Calculated properties

zinc-blende ZnS (F-43m), Na on Zn's site next to a vacancy of S, in its lowest form at each charge | HSE06 (remark: not checked against measurements) | change in formation energy at a hydrostatic volume change of -1.5% (charge +1, Fermi level at the valence band top) 134 meV | change in formation energy at a hydrostatic volume change of +1.5% (charge +1, Fermi level at the valence band top) -145 meV | change in formation energy at -2% biaxial strain in the (001) plane in the most favourable orientation (charge +1, Fermi level at the valence band top) 170 meV | change in formation energy at +2% biaxial strain in the (001) plane in the most favourable orientation (charge +1, Fermi level at the valence band top) -94 meV | change in formation energy at -1% strain under uniaxial stress along [110] in the most favourable orientation (charge +1, Fermi level at the valence band top) 68 meV | change in formation energy at +1% strain under uniaxial stress along [110] in the most favourable orientation (charge +1, Fermi level at the valence band top) -28 meV
interstitial H atom near the interface of In$_{0.5}$Ga$_{0.5}$P strained in-plane to GaAs(001), 5.3 Å into the In0.5Ga0.5P from interface 1, bonded to 1 P at charge +1, bonded to 1 Ga at charge -1 | HSE06 (remark: one site in one model; its depth differs with its charge; this method missed its lab check) | effective correlation energy U (charge 0) -0.64 eV
amorphous indium zinc oxide with an atomic In:Zn ratio of 2:1, O atom (bonded to 4 In; 2.72 Å from the defect) at interstitial H (charge -1; as H on metal; nearest metals In at 1.9 Å, In at 2.0 Å, In at 2.2 Å, In at 3.0 Å and Zn at 3.3 Å) | HSE06 on r2SCAN geometries (remark: such values missed their lab check; a learned potential made the glass; usually not the lowest form at this charge; includes a lasting rearrangement of the glass) | quadrupole coupling C_Q of ¹⁷O -1.65 MHz
solid Ti(C3H9SSi)2(C5H5)2 (C3H9SSi has SMILES C[Si](C)(C)[S-]), molecular crystal, space group P21/c, 8 formula units per primitive cell | r2SCAN-D4//rev-vdW-DF2 (remark: the same calculation in rev-vdW-DF2 missed its lab check on differences between like compounds) | static sublimation energy (no vibrations) 120.6 kJ/mol | sublimation enthalpy at 298 K (estimated as the static energy minus 2RT) 115.6 kJ/mol | D4 dispersion part of the static sublimation energy 81.5 kJ/mol
gaseous Rh(EtCp), name: (ethylcyclopentadienyl)rhodium | G0W0@ωB97X-D3(BJ)//ωB97X-D3(BJ) (remark: not checked against measurements) | binding energy of occupied level 13 (counted from the highest, with levels of like energy grouped) 13.0 eV | binding energy of occupied level 14 (counted from the highest, with levels of like energy grouped) 13.5 eV | binding energy of occupied level 15 (counted from the highest, with levels of like energy grouped) 14.4 eV | binding energy of occupied level 16 (counted from the highest, with levels of like energy grouped) 15.3 eV | binding energy of occupied level 17 (counted from the highest, with levels of like energy grouped) 16.5 eV | binding energy of occupied level 18 (counted from the highest, with levels of like energy grouped) 17.4 eV
amorphous indium zinc oxide with an atomic In:Zn ratio of 1:1, O atom (of those within 4 Å) whose 1s level changes most at an O vacancy holding one H (charge -1; with two electrons trapped on metals) | r2SCAN ΔSCF (remark: not checked against measurements; a learned potential made the glass; most sites may ionize in a larger cell; some sites aren't minima in HSE06; most sites are probably less stable than at charge +1) | scatter (1σ) of the core-level O 1s binding-energy shift (over 18 sites) 0.43 eV
interstitial N$_{2}$ molecule in 1:3:2 amorphous In-Ga-Zn oxide (ratio In:Ga:Zn), mean over sites beside voids | HSE06 (relaxed in HSE06) + transition-state theory with r2SCAN prefactors (remark: a learned potential made the glass; not checked against measurements; a lower hop is often missed; one hop doesn't show how mobile it is) | log10 of the lowest-barrier hop's rate per second (charge 0, N2 moves to another place, at 100 °C) -13.8 | log10 of the lowest-barrier hop's rate per second (charge 0, N2 moves to another place, at 250 °C) -6.2 | log10 of the lowest-barrier hop's rate per second (charge 0, N2 moves to another place, at 400 °C) -2.0
AlN, zirconium-silicon pair (Zr$_{Al}$–Si$_{Al}$), charge 0, spin 1, about C1 symmetry, nucleus: N with 1 Si at 1.71 Å, 2 Al at 1.86 to 1.92 Å and 1 Zr at 2.18 Å, 2.18 Å from the atom with the most spin | HSE06 (remark: the sign means little, as η is near 1) | quadrupole coupling eQVzz/h of ¹⁴N -1.11 MHz | field-gradient asymmetry η 0.98
outward oxygen transport at the (0001)-oriented titanium surface, 1.9 O atoms/nm², from its most stable site 2.15 to 4.3 Å deep to that up to 2.15 Å deep | r2SCAN+rVV10 + harmonic transition-state theory on rescaled rev-vdW-DF2 geometries and vibrations (remark: the same calculation in rev-vdW-DF2 missed its lab check; magnetic, but relaxed without spin; a lower route may have been missed) | log10 of the rate constant in s⁻¹ (200 °C) -11.5 | log10 of the rate constant in s⁻¹ (300 °C) -7.2 | log10 of the rate constant in s⁻¹ (400 °C) -4.2
oxygen vacancy in amorphous gallium–zinc oxide (Ga:Zn atomic ratio 1:5), 150-atom sample no. 7 | DD-PBE0 + transition-state theory with r2SCAN prefactors (remark: a learned potential made the glass; not checked against measurements; corrected for the glass's own relaxation) | log10 of the defect's diffusivity in cm²/s (charge +2, at 100 °C) -22.8 | log10 of the defect's diffusivity in cm²/s (charge +2, at 200 °C) -18.3 | log10 of the defect's diffusivity in cm²/s (charge +2, at 300 °C) -15.4 | log10 of the defect's diffusivity in cm²/s (charge +2, at 400 °C) -13.4
SiO$_{2}$ on Si$_{0.75}$Ge$_{0.25}$(001) coherently strained to Si, Si dangling bond (backed by two Si and one Ge, a centre of the Pb family) near the interface, 0.9 Å into the Si0.75Ge0.25 from interface 1, total charge +1, reaction: Si-H → H in one of that atom's back bonds | HISS + transition-state theory with a kT/h prefactor (remark: one path at one site in one model; a carrier stays in the bands, so the reacting atoms have another charge; the same calculation in HSE06 missed its lab check) | log10 of the zero-point-corrected forward rate per second (at 125 °C) -10.2 | log10 of the zero-point-corrected forward rate per second (at 400 °C) -0.6
F on O's site in amorphous InGaZnO4, at an O site originally bonded to Ga at 1.89 Å, Ga at 1.89 Å, In at 2.20 Å | r2SCAN (remark: a learned potential made the glass; not checked against measurements; one site in one model; one of its charges may have a lower form; includes a lasting rearrangement of the glass) | transition level below conduction band (+1/-1) -0.97 eV
Sb/Ru(10$\bar{1}$0) (single adatom) | transition-state theory on r2SCAN+rVV10 with PBEsol's prefactor (remark: this method missed its lab check on barriers; the slab's magnetism may be an artefact; the prefactor is assumed, and may be tenfold off) | rate per path of hopping in the easiest direction (25 °C) 86000 s⁻¹ | rate per path of hopping in the easiest direction (100 °C) 2.6e+06 s⁻¹ | rate per path of hopping in the easiest direction (250 °C) 1.3e+08 s⁻¹ | rate per path of hopping in the easiest direction (400 °C) 1.1e+09 s⁻¹
the reaction Ir(hfac)(CO)* → Ir(CO)* + hfac* on Ir(100), hfac: hexafluoroacetylacetonate | optB88-vdW//rev-vdW-DF2 (remark: this method puts whole depositions too far uphill; a bond is so stretched that an adsorbate may be little more than its pieces) | reaction energy (each species adsorbed separately) -0.09 eV
GaN (space group P63mc) doped with 1.2×10²¹ cm⁻³ Ti (2.78% of the Ga sublattice), periodic array of neutral dopants, at the undoped r2SCAN lattice, site symmetry m, no spin-orbit coupling | HSE06 on r2SCAN geometries (remark: not checked against measurements; another form is close in energy, and other methods may prefer it) | mean energy of the majority-spin Ti d level in the conduction band (above the valence band edge) 5.36 eV | bottom of the majority-spin Ti d level in the conduction band (above the valence band edge) 4.86 eV | top of the majority-spin Ti d level in the conduction band (above the valence band edge) 5.87 eV | filling of the majority-spin Ti d level in the conduction band 0.0 % | share on Ti of the majority-spin Ti d level in the conduction band 47 %
sinoite (Si$_{2}$N$_{2}$O), bismuth-on-silicon substitution, charge 0, spin 1/2, about C1 symmetry, nucleus: O with 1 Si at 1.63 Å and 1 Bi at 2.10 Å, with the most spin | HSE06 | isotropic ¹⁷O hyperfine coupling a -88.0 MHz | axial ¹⁷O hyperfine coupling b (A∥ = a + 2b) -52.6 MHz | net spin on the atom (in its Voronoi cell) 0.294 electrons | net s spin on the atom (in its PAW sphere) 0.012 electrons | net p spin on the atom (in its PAW sphere) 0.266 electrons
Li-for-Nb substitution in amorphous NbN, mean over sites | PBEsol on r2SCAN geometries (remark: not checked against measurements; a learned potential made the glass) | substitution energy (against bulk Li and bulk Nb) 0.56 eV
HfSSe on HfSe$_{2}$ with the Se plane at the interface (Se-Hf-S upward), AbC CbA stacking, sites lettered from the bottom, anions in capitals, strained to a common lattice | r2SCAN+rVV10 (remark: not checked against measurements) | energy relative to AbC AcB stacking 68.49 meV per unit cell | interlayer spacing between the facing atomic planes 3.741 Å | electrostatic potential step (vacuum above minus below) 75.0 mV
surface reaction Al(N(CH$_{3}$)$_{2}$)Cl(ads) → Al(N(CH$_{3}$)$_{2}$)(ads) + Cl(ads) on Ni$_{2}$Al$_{3}$(10$\bar{1}$1) with Al termination | rev-vdW-DF2 (remark: this method puts whole depositions too far uphill) | reaction energy (each species adsorbed separately) 0.01 eV
gas-phase reaction between Ga(C$_{2}$H$_{5}$)$_{3}$ and CH$_{3}$ yielding Ga(C$_{2}$H$_{4}$)(C$_{2}$H$_{5}$)$_{2}$ and CH$_{4}$ by abstraction | ωB97X-D3(BJ) | Hirshfeld charge on the Ga in the first product 0.42 e | C-H distance (new bond in the second product) 1.10 Å | C-H Mayer bond order (new bond in the second product) 1.00 | Hirshfeld charge on the C in the second product -0.17 e
gaseous Ru(EtCp)(dmpd), name: (2,4-dimethylpentadienyl)(ethylcyclopentadienyl)ruthenium (DER) | G0W0@ωB97X-D3(BJ)//ωB97X-D3(BJ) (remark: not checked against measurements) | binding energy of occupied level 25 (counted from the highest, with levels of like energy grouped) 20.3 eV | binding energy of occupied level 26 (counted from the highest, with levels of like energy grouped) 21.5 eV | binding energy of occupied level 27 (counted from the highest, with levels of like energy grouped) 22.3 eV | binding energy of occupied level 28 (counted from the highest, with levels of like energy grouped) 22.3 eV | binding energy of occupied level 29 (counted from the highest, with levels of like energy grouped) 24.5 eV | binding energy of occupied level 30 (counted from the highest, with levels of like energy grouped) 25.7 eV
gaseous LaEt3, name: triethyllanthanum | ωB97X-D3(BJ) | La-C distance (center to ligand) 2.489 Å | C-La-C angle 119 degrees
(10$\bar{1}$4) facet of FeCl$_{2}$, reaction Fe(hfac)* + Cl* → Fe vacancy + FeCl(hfac)(g) at a top Fe atom (originally bonded to 5 Cl), 1.50 nm² cell | r2SCAN+rVV10 (remark: not checked against measurements; includes a rearrangement of the surface; the vacancy's form may be peculiar to r2SCAN+rVV10) | desorption energy of the etch product 1.77 eV
gaseous Ni(iPr-amd), name: (N,N'-diisopropylacetamidinato)nickel | G0W0@ωB97X-D3(BJ)//ωB97X-D3(BJ) (remark: not checked against measurements) | binding energy of occupied level 13 (counted from the highest, with levels of like energy grouped) 10.1 eV | binding energy of occupied level 14 (counted from the highest, with levels of like energy grouped) 10.9 eV | binding energy of occupied level 15 (counted from the highest, with levels of like energy grouped) 10.9 eV | binding energy of occupied level 16 (counted from the highest, with levels of like energy grouped) 11.2 eV | binding energy of occupied level 17 (counted from the highest, with levels of like energy grouped) 11.8 eV | binding energy of occupied level 18 (counted from the highest, with levels of like energy grouped) 11.9 eV
bare (111)-oriented platinum surface, Cl atom (in Cl3MoO; bonded to Mo) of the adsorbed product of the step MoOCl4 → MoOCl3* + Cl*, coverage 0.94 per nm² | r2SCAN ΔSCF on r2SCAN+rVV10 geometries (remark: its lab check passed, but had no case like this; the program warned about the relaxation's electronic state; the product may have lower forms; a charge-transfer final state, so the main line may lie higher) | core-level Cl 2p3/2 binding energy (from the Fermi level, calibrated to one measured line) 197.67 eV
bare (111)-oriented aluminum surface, surface Al atom (bonded to 3 Al, and to C and Zn of the adsorbate; 1.7 Å above the adsorbate-free surface's top heavy atom) beside the adsorbed product of the step ZnEt* → Zn* + Et* (earlier: ZnEt2 dissociates at its bond to Et), coverage 0.91 per nm² | RPBE ΔSCF on r2SCAN+rVV10 geometries (remark: its lab check passed, but had no case like this; the product may have lower forms) | core-level Al 2p3/2 binding energy (from the Fermi level, calibrated to one measured line) 72.38 eV | core-level Al 2p3/2 binding-energy shift (relative to the substrate's own line) -0.27 eV
Ge-Ge + F complex at a regular bond near the GeO$_{2}$/Ge(001) interface, 1.1 Å into the Ge from interface 1 | HISS (remark: one site in one model; not checked against measurements) | binding energy (positive if bound) relative to a free F atom (charge 0 before and after) 2.89 eV | binding energy (positive if bound) relative to a free F atom (Fermi level at the VBM of Ge) 3.62 eV | binding energy (positive if bound) relative to a free F atom (Fermi level at mid-gap of Ge) 3.15 eV | binding energy (positive if bound) relative to a free F atom (Fermi level at the CBM of Ge) 3.50 eV
ZnO, sodium-copper pair (Na$_{Zn}$–Cu$_{Zn}$), charge 0, spin 1, about Cs symmetry, nucleus: Zn with 4 O at 1.95 to 2.04 Å, 3.23 Å from the atom with the most spin, mean of 2 alike | r2SCAN on HSE06 geometries | quadrupole coupling eQVzz/h of ⁶⁷Zn 11.1 MHz | net spin on the atom (in its Voronoi cell) 0.008 electrons
amorphous InGaZnO_x (In/Ga/Zn molar ratio 1/2/1), Ga atom (bonded to 4 O; to 5 O without the defect; 2.28 Å from the defect) at an O vacancy (charge +2; the missing O was bonded to 1 In, 2 Ga and 1 Zn; nearest metals In at 2.2 Å, Ga at 2.3 Å, Ga at 2.3 Å, Zn at 2.4 Å and Ga at 3.2 Å) | LAK on r2SCAN geometries (remark: such values missed their lab check; a learned potential made the glass; includes a lasting rearrangement of the glass) | quadrupole coupling C_Q of ⁷¹Ga -9.8 MHz
amorphous InGaZnO_x (In/Ga/Zn molar ratio 3/2/1), Ga atom (neighbours O at 1.81, 1.81, 1.86 and 1.94 Å; nearest metal Zn at 3.11 Å; 3.5 Å from the defect) at an O vacancy (charge +2; the missing O was bonded to 1 In and 2 Ga; nearest metals In at 1.9 Å, Ga at 2.2 Å, Ga at 2.7 Å, Ga at 3.4 Å and Ga at 3.5 Å) | r2SCAN (remark: such values missed their lab check; a learned potential made the glass; includes a lasting rearrangement of the glass) | quadrupole coupling C_Q of ⁷¹Ga -23.9 MHz | field-gradient asymmetry η 0.68
aqueous oxidation of the Si-Si bond of Si(OH)3-SiH2PH2 (a cluster model of phosphorus-doped silicon) by HO2⁻, 3 further explicit waters, etchant at 1 mol/L, multistep oxidation | B3LYP-D4/C-PCM (remark: this method missed its lab check) | Gibbs energy rise at 25 °C (between the two points that set ωB97M-V's barrier) 42.9 kJ/mol
H in an interstitial position in amorphous In-Ga-Sn-Zn oxide (In:Ga:Sn:Zn = 2:1:1:2), mean over 3 sites with 1 In + 1 Ga around the hydroxyl's O | HSE06 (remark: a learned potential made the glass; not checked against measurements) | lowest single-hop barrier (charge +1, the proton moves to another O) 0.77 eV